YRh2Sn in #139 by DFT (LDA) => density of states within about 0.2 eV of the Fermi level 0.440 states/eV per atom, mean Fermi velocity 5.017 10⁵ m/s